Task: estimate the r²SCAN+D3(BJ)+SOC result for MoAlSb (I4mm).
Answer: cell volume per atom 16.8 Å³ per atom

Task: estimate the DFT-PBEsol result for YAuOSe (Cmme).
Answer: lowest q = 0 optical phonon frequency ν_opt (minus sign if imaginary) 32.34 cm-1

As measured, unstrained ZnS (8H, P63mc) has a = 3.82, c = 24.96 Å. As measured, unstrained ZnS (hexagonal, P63mc) has a density of 4.09 g/cm³.
Task: estimate the DFT (r2SCAN) result for 8H-ZnS (+0.8% biaxial strain in the (11-20) plane).
Answer: unit cell dimension a 3.827 angstrom, unit-cell parameter c 25.11 angstrom, ρ 4.094 g/cm³, average nearest-neighbor distance 2.339 angstrom, shortest Zn–neighbor distance in the first coordination shell 2.338 angstrom and longest Zn bond length in the first coordination shell 2.349 angstrom

Task: estimate the DFT (r2SCAN) result for Cu2GeTe3 (Imm2) (+1% biaxial strain in the (010) plane) (remark: without LO-TO splitting).
Answer: ω_max(Γ) 217 cm-1

Q: What does DFT-PBEsol give for BaCdGa2Al (I-4m2)?
A: The theoretical energy gap is 0.00 eV.

Task: estimate the MACE-MPA-0 (machine-learned potential) result for Mg2TiNbO6 (R3).
Answer: elastic stiffness constant C44 79.61 GPa, Voigt-Reuss-Hill Poisson ratio ν_VRH 0.301, aggregate compressional wave velocity VP 7.888 km s⁻¹, aggregate shear-wave velocity VS 4.208 km s⁻¹ and Debye temperature from elastic constants 629.2 K

As measured, BaHN (Fm-3m) has a formation enthalpy of -225 kJ/mol (298 K).
Q: What does DFT (r2SCAN) give for BaHN (Pnma)?
A: The formation enthalpy is -0.73 eV/atom.

Task: estimate the PBEsol+D3(BJ) result for Ga4P3As (P3m1).
Answer: lowest q = 0 optical phonon frequency ν_opt (minus sign if imaginary) 53.08 cm-1

Task: estimate the PET-MAD-S 1.6 (machine-learned potential) result for rock salt TiC (+1.5% uniaxial strain along [001]) (remark: without LO-TO splitting).
Answer: ω_max(Γ) 475 cm-1

Q: What does DFT (LDA) give for Sr3PCl3 (Pm-3m)?
A: The formation enthalpy is -2.21 eV/atom.

As measured, TaN (ε, hexagonal, P-62m) at ambient pressure has a = 5.191, c = 2.906 Å and a density of 14.3 g/cm³.
Task: estimate the DFT (r2SCAN) result for TaN (P-62m) (at 2 GPa).
Answer: unit cell dimension a 5.190 angstrom, unit-cell parameter c 2.904 angstrom, ρ 14.34 g/cm³, average nearest-neighbor distance 2.078 angstrom, shortest Ta–neighbor distance in the first coordination shell 2.037 angstrom and longest Ta bond length in the first coordination shell 2.160 angstrom

Task: estimate the PET-OMat-S (machine-learned potential) result for ZrTiSi4 (Amm2).
Answer: formation enthalpy -0.59 eV/atom